(011̄2) InF₃, reaction In(tfac)2* + F* → In vacancy + InF(tfac)2(g) (tfac = trifluoroacetylacetonate) at a top In atom (originally bonded to 6 F), 1.17 nm² surface cell by HSE06-D3(BJ)//r2SCAN+rVV10 (remark: not checked against measurements; a state may be metastable) => energy required for desorption of the etch product 3.81 eV
Si-I, B(Si)–Ga(Si) pair, μ_tot(q = 0) = 0 μB, μ_tot(q = -1) = 1 μB by HSE06 hybrid DFT (remark: the spin is unsure; such energies were too low in their lab check) => vertical photoluminescence energy for electron capture at charge 0 0.50 eV, vertical optical ionization energy, hole to the valence band, initial charge state 0 0.64 eV
amorphous indium gallium zinc oxide with an atomic ratio of In:Ga:Zn = 10:1:1, O atom (neighbours Ga at 1.85 Å (which has 4 O), Zn at 1.96 Å (4 O), In at 2.17 Å (6 O), In at 2.43 Å (4 O); 3.01 Å from the defect) at an O vacancy with one H 2.5 Å away (charge -1; as H on metal; the missing O was bonded to 3 In and 1 Ga; the metals nearest to the vacant site are Ga at 1.6 Å, In at 2.1 Å, In at 2.2 Å, In at 2.4 Å and In at 3.6 Å) by LAK ΔSCF on r2SCAN geometries (remark: not checked against measurements; a learned potential made the glass; the structure isn't a minimum in HSE06; metals trap two of the electrons, and in HSE06 such forms are almost never as stable as charge +1; without the cell's charged background, about 0.2 eV higher per unit of positive charge) => O 1s chemical shift in binding energy, referenced to the average of all O sites in the defect-free film 0.23 eV
gas-phase reaction Al(CH3)I2 → AlI + CH3I by transition-state theory on r2SCAN-D4//PBE0-D3(BJ) with Lindemann falloff (remark: the same calculation in ωB97M-V missed its lab check on main-group rates; the program warned about an electronic state) => common logarithm of the gas-phase rate coefficient in s⁻¹ at 300 °C, N₂ pressure 100 Pa -20.2
2H-AlN, Be(Al)–Ti(Al) pair, charge +1, spin 1/2, about Cs symmetry, nucleus: N with 4 Al at 1.89 Å, 2.89 Å from the atom with the most spin by r2SCAN on HSE06 geometries (remark: in a test radical the isotropic part was over 25% off the all-electron value) => isotropic ¹⁴N hfcc 4.51 MHz, ¹⁴N anisotropic hyperfine constant b (A∥ = a + 2b) 2.86 MHz
α-cristobalite SiO₂(101) surface with 4.9 single silanol groups per nm², band of the antisymmetric N-C stretch of CH3 bonded to N (mixed with the rock of CH3 bonded to N; one mode per cell) at the reacting site before the step O-Hf(C5H5)(NMe2)(OH)* + H2O → O-Hf(C5H5)(OH)2* + HNMe2 (earlier: HfCp(NMe2)3 binds at O-H and loses NMe2 as HNMe2, then H2O replaces the grafted group's NMe2 with OH, releasing HNMe2), cell area 1.6 nm² by rev-vdW-DF2 => average length of the bonds undergoing the stretching vibration 1.461 Å
mono-Br-terminated Ge(100)-(2×1) (one Br bonded to each dimer atom), etch step (*Ge)2(*GeBr)GeBr + F(g) → (*Ge)2GeBrF + *GeBr• (F• breaking the Ge-Ge dimer bond), 1.28 nm² surface cell by rev-vdW-DF2//r2SCAN+rVV10 (remark: not checked against measurements) => energy of the product relative to the separated reactants -2.99 eV, reaction energy from the separated reactants to the product, at the best site found -3.41 eV
pre-reaction complex of the gas-phase ligand exchange SnH₂(CH₃)₂ + AlH₃ → SnH₃(CH₃) + AlH₂(CH₃), spin singlet by PBE0-D3(BJ)//ωB97X-D3(BJ) (remark: not checked against measurements) => relative enthalpy at 298 K (vs. separated reactants) -48.9 kJ mol⁻¹
alpha-quartz GeO₂, point defect Bᵢ, at the energy minimum of the migration path by r2SCAN meta-GGA (remark: depends on the cell's size; a rival form or path lies close; not checked against measurements) => lowest principal elastic dipole moment at charge +3 and EF = Ev (positive sign: defect expands the lattice) -8.4 eV, P2 (principal elastic dipole components ordered P1 ≤ P2 ≤ P3, positive = expansive), q = +3, EF = E_VBM -1.5 eV, largest principal value of the elastic dipole tensor in charge state +3 with the Fermi level at the VBM (positive for lattice expansion) 0.8 eV
amorphous Ga-Zn oxide (Ga:Zn = 1:2), O atom (bonded to 1 Ga and 3 Zn; 3.38 Å from the defect) at an O vacancy (charge +2; the missing O was bonded to 4 Zn; nearest metals Zn at 1.9 Å, Zn at 2.1 Å, Zn at 2.4 Å, Zn at 3.0 Å and Zn at 3.3 Å) by LAK on r2SCAN geometries (remark: such values missed their lab check; a learned potential made the glass) => C_Q(¹⁷O) -1.37 MHz
Al(CH₃)₃* → Al(CH₃)₂* + CH₃* on Cl-precovered (6.6 nm⁻²) Al/Co-terminated CoAl(110), surface cell area 0.91 nm² by harmonic transition-state theory on RPBE//rev-vdW-DF2 (remark: the saddle has no imaginary mode on a rigid slab; the layer rearranges into a higher form than its reference, and a lower one may exist; DFT didn't follow the whole path) => log10 of the reverse rate coefficient in s⁻¹ per surface site at 300 °C, for unit coverages of the reacting species 1.4
rutile SnO₂ in P4₂/mnm, point defect Mgᵢ, defect charge +2, conc. 1E20 cm-3, w/o free-carrier scattering, directional avg. by r2SCAN + T-matrix and Boltzmann transport (remark: this method missed its lab check on dopants that give free carriers; the defect's scattering is probably a little low) => phononic thermal conductivity kph at 200 K 46.8 W/m·K, phononic thermal conductivity kph at 400 K 24.7 W/m·K, phononic thermal conductivity kph at 600 K 17.0 W/m·K
adsorbate-free Co (0001) facet, C atom (bonded to 3 H and Al) of intact adsorbed AlMe2Cl, areal coverage of 1.19 per square nanometer by r2SCAN ΔSCF on r2SCAN+rVV10 geometries (remark: its lab check passed, but had no case like this; partly dissociated, with a bond stretched by over 18%; at best metastable, as a reacted form is lower; the hole is probably overscreened in this small cell) => EB(C 1s) (EF = 0, calibrated to one experimental line) 283.53 eV
monoclinic ZrO₂ in P2₁/c, Mg(Zr)–Vac(O) pair, charge +1, spin 1/2, on the O site with 3 Zr at a mean 2.09 Å, about C1 symmetry, nucleus: Zr with 7 O at 2.04 to 2.28 Å, 4.64 Å from the atom with the most spin by r2SCAN on HSE06 geometries (remark: this charge is never the stable one; the isotropic part lacks core polarization; in a test radical the isotropic part was over 25% off the all-electron value) => Zr-91 spin-dipolar hyperfine constant A_dip (A∥ = A_iso + 2A_dip) -1.26 MHz
reaction SiH(CH3)3* → SiH(CH3)2* + CH3* on Ir(111) precovered with 2.5 Me-amd per nm², 1.61 nm² cell, Me-amd: N,N'-dimethylacetamidinate by r2SCAN+rVV10//rev-vdW-DF2 (remark: the same calculation in rev-vdW-DF2 missed its lab check on clean surfaces' barriers; the clean surface's value is doubtful; the clean surface's cell may differ in width) => change in transition-state energy from the clean surface, with both energies relative to the gas 0.79 eV
Si dangling bond with two Si and one O back bonds near the Si(001)/Al₂O₃ interface, 0.6 Å into the Si from interface 1, the upper (001) face of Si against Al2O3, total charge 0, reaction: Si-H + NH3 → Si-NH2 + H2 by HSE06 hybrid DFT (remark: one path at one site in one model; the bonds that change differ from those named; the products have a lower arrangement; not checked against measurements) => activation energy of the reverse reaction 0.47 eV, ΔE_rxn 0.59 eV
PtAl₂ in Fm3̄m, iridium diffusion by exchange with a vacancy, occupying the Al lattice site, associated with a missing Al atom by r2SCAN meta-GGA (remark: not checked against measurements; activation energies built on it missed their lab check) => migration barrier in all three dimensions 2.41 eV, highest transition-state energy among the impurity hops, referenced to the ground-state impurity–vacancy complex 2.41 eV
InGaZnO₄ (amorphous, surface OH: 6.9 nm⁻²), band of the Al-O stretch of OH bonded to Al and In (one mode per cell) at the reacting site before the step O-AlCl2* + H2O → O-AlCl(OH)* + HCl (earlier: AlCl3 monomer binds at O-H and loses Cl as HCl), cell area 1.2 nm² by r2SCAN+rVV10 (remark: such values missed their lab check in r2SCAN+rVV10; one small patch, and a learned potential made the glass) => harmonic vibrational wavenumber ν̃ 695 cm⁻¹, ω_harm (D in place of H) 695 cm⁻¹
the gas-phase oxygen transfer RhCl(PF3)2 + N2O → RhOCl(PF3)2 + N2 by transition-state theory with Eckart tunneling on ωB97M-V//ωB97X-D3(BJ) (remark: this method missed its lab check on rates; spin-contaminated; a lower saddle may exist; needs a change of spin, so may be far slower; a far lower saddle may exist) => log10(k∞/cm³ molecule⁻¹ s⁻¹) at 100 °C on the singlet surface -32.4, log10(k∞/cm³ molecule⁻¹ s⁻¹) at 200 °C on the singlet surface -28.3, log10(k∞/cm³ molecule⁻¹ s⁻¹) at 300 °C on the singlet surface -25.5, log10(k∞/cm³ molecule⁻¹ s⁻¹) at 400 °C on the singlet surface -23.5
Cu(111) (clean surface), ordered monolayer of the phosphonic acid C2H7O3P (R-PO(OH)2 → RPO3H* + ½ H2, R = ethyl), areal density 5.21 nm⁻², 2-molecule supercell by rev-vdW-DF2 (remark: this kind of calculation missed its lab check; such changes were mostly too negative) => work-function modification Δϕ due to the coating -1.12 eV
amorphous HfO2 with 6.7 OH per nm², band of the bend of OH bonded to two Hf (the 3rd highest in wavenumber of 5 such; 2 modes per cell) at the reacting site after the step O-H* + O-HfCl3* → (O)2HfCl2* + HCl (earlier: HfCl4 binds at O-H and loses Cl as HCl), 1.2 nm² cell by r2SCAN+rVV10 (remark: not checked against measurements; one small patch, and a learned potential made the glass; the product may have lower forms) => IR intensity per cell from the dynamic dipole normal to the surface 11 km/mol
gaseous Ti(GeH3)(NMe2)3, name: tris(dimethylamido)(germyl)titanium by ωB97X-D3(BJ) => energy of zero-point vibrations 7.363 eV
CoSi₂ in Fm3̄m, silver interstitial migration by r2SCAN meta-GGA => Bader charge on Ag at the saddle point -0.87 e
cubic diamond (C), B(C)–Cᵢ pair, q = 0, point group C1, approximately Cs by r2SCAN meta-GGA => length of the defect's shortest C-C bond 1.254 Å, mean separation of the defect's boron atom from 3 neighbouring carbon atoms 1.554 Å, total spin magnetic moment 1 μ_B